compound, symmetry, system, theory, remark, E_form [eV atom⁻¹]
TiMoReS6, Cm, "sheet, 1 layer", DFT-LDA, doubtful: it includes the strain energy of another functional's geometry, -1.03